DFT results

bare amorphous InGaZnO4, surface Zn atom (bonded to 3 O, and to Cl of the adsorbate; 0.8 Å below the adsorbate-free surface's top heavy atom; one of 2 alike) beside reacted Cl2 (split into Cl (on Zn) and Cl (on O and Zn)), coverage 0.86 per nm²; r2SCAN ΔSCF on r2SCAN+rVV10 geometries (remark: its lab check passed, but had no case like this; one small patch, and a learned potential made the glass; its calibration, in a metal, may not carry over; other products may be lower); EB(Zn 2p3/2) (adsorbate-free surface E_vac = 0, calibrated to one experimental line) 1028.00 eV